DFT results

Task: estimate the PBEsol result for Si: silicon with 2 N and 1 H added, in charge state +1, structure 388ba1.
Answer: E − E$_{start}$ -0.96 eV